SrLaNi4 (F-43m); DFT (r2SCAN); cell volume per atom: 16.3 A^3/atom
Na3HgF6 (R3), at 4 gigapascals; hybrid DFT (HSE06); cell volume per atom: 13.5 A^3/atom
Ca2Sc6O (Fm-3m); DFT (r2SCAN); cell volume per atom: 24.5 A^3/atom
GaAl2BAs4 (P3m1); r²SCAN-L; cell volume per atom: 20.7 A^3/atom
Hg4LaCd (P4/mmm); PET-OMAD-S (machine-learned potential); cell volume per atom: 24.0 A^3/atom
Al2In2N2PAs (P1); SCAN+rVV10; cell volume per atom: 17.3 A^3/atom
SrCaBi2O6 (R3); DFT (PBEsol); cell volume per atom: 15.1 A^3/atom
CaAuCu (Imm2); OFR2; cell volume per atom: 19.7 A^3/atom